r2SCAN+rVV10 predicts that Zr2Ba3Se7 (No. 139) has a slope of Eg versus pressure of -31.1 meV/GPa, a theoretical V(dE_g/dV) of 1.76 eV, a theoretical hydrostatic deformation potential of the lowest direct gap (dE/d ln V) of 2.21 eV and an inverse volume compressibility of 56.5 GPa.
r2SCAN predicts that Sr2MnCrN4 (Pmmn) has a slope of Eg versus pressure of -12.5 meV/GPa, a theoretical V(dE_g/dV) of 1.32 eV, a theoretical hydrostatic deformation potential of the lowest direct gap (dE/d ln V) of 1.38 eV, a relative change in magnetic moment per unit volumetric strain, (dM/M)/(dV/V) of 0.32 and an inverse volume compressibility of 105 GPa.
r2SCAN gives HfSc3Ag3Se8 (No. 166) a slope of Eg versus pressure of -43.5 meV/GPa, a theoretical V(dE_g/dV) of 2.48 eV, a theoretical hydrostatic deformation potential of the lowest direct gap (dE/d ln V) of 2.26 eV and an inverse volume compressibility of 57.0 GPa.
r2SCAN gives NaAsF6 (sodium hexafluoroarsenate(V)) (No. 225) a slope of Eg versus pressure of 70.6 meV/GPa, a theoretical V(dE_g/dV) of -1.81 eV, a theoretical hydrostatic deformation potential of the lowest direct gap (dE/d ln V) of -1.81 eV and an inverse volume compressibility of 25.6 GPa.
r2SCAN+rVV10 predicts that Cu2AgRbCl4 (No. 23) has a slope of Eg versus pressure of -55.2 meV/GPa, a theoretical V(dE_g/dV) of 0.96 eV, a theoretical hydrostatic deformation potential of the lowest direct gap (dE/d ln V) of -0.61 eV and an inverse volume compressibility of 17.4 GPa.
r2SCAN gives Ag3P2O7 (No. 74) a slope of Eg versus pressure of -22.5 meV/GPa, a theoretical V(dE_g/dV) of 1.35 eV, a theoretical hydrostatic deformation potential of the lowest direct gap (dE/d ln V) of 1.35 eV, a relative change in magnetic moment per unit volumetric strain, (dM/M)/(dV/V) of 0.66 and an inverse volume compressibility of 59.9 GPa.
r2SCAN+rVV10 predicts that SrBi2O7B2 (No. 176) has a slope of Eg versus pressure of 24.1 meV/GPa, a theoretical V(dE_g/dV) of -1.98 eV, a theoretical hydrostatic deformation potential of the lowest direct gap (dE/d ln V) of -1.93 eV and an inverse volume compressibility of 82.2 GPa.
r2SCAN gives NaMnO4 (sodium manganate(VII)) (No. 14) a slope of Eg versus pressure of -50.8 meV/GPa, a theoretical V(dE_g/dV) of 1.11 eV, a theoretical hydrostatic deformation potential of the lowest direct gap (dE/d ln V) of 1.11 eV and an inverse volume compressibility of 21.8 GPa.
r2SCAN+U predicts that FeBa3O4 (No. 167) has a slope of Eg versus pressure of 3.1 meV/GPa, a theoretical V(dE_g/dV) of -0.23 eV, a theoretical hydrostatic deformation potential of the lowest direct gap (dE/d ln V) of -0.40 eV, a relative change in magnetic moment per unit volumetric strain, (dM/M)/(dV/V) of 0.10 and an inverse volume compressibility of 74.7 GPa.
r2SCAN+U predicts that VSr3Si2O8 (No. 164) has a slope of Eg versus pressure of 21.4 meV/GPa, a theoretical V(dE_g/dV) of -2.34 eV, a theoretical hydrostatic deformation potential of the lowest direct gap (dE/d ln V) of -2.73 eV, a relative change in magnetic moment per unit volumetric strain, (dM/M)/(dV/V) of 0.04 and an inverse volume compressibility of 109 GPa.
r2SCAN predicts that BaRuF6 (R-3m) has a slope of Eg versus pressure of -3.5 meV/GPa, a theoretical V(dE_g/dV) of 0.20 eV, a theoretical hydrostatic deformation potential of the lowest direct gap (dE/d ln V) of 0.16 eV, a relative change in magnetic moment per unit volumetric strain, (dM/M)/(dV/V) of 0.03 and an inverse volume compressibility of 57.7 GPa.
r2SCAN+U predicts that In3VO6 (R-3) has a slope of Eg versus pressure of 11.2 meV/GPa, a theoretical V(dE_g/dV) of -1.97 eV, a theoretical hydrostatic deformation potential of the lowest direct gap (dE/d ln V) of -2.27 eV, a relative change in magnetic moment per unit volumetric strain, (dM/M)/(dV/V) of 0.12 and an inverse volume compressibility of 176 GPa.